Within DD-RSH-CAM + a hydrogenic model with r2SCAN's band mass, the Sc_Mo defect in molybdenite (MoS2) (P63/mmc) (remark: less sure for a partly filled d or f shell; this method missed its lab check) is found to have an acceptor ionization energy (0/-) of 0.09 eV and an Ec − ε(0/-) of 1.29 eV.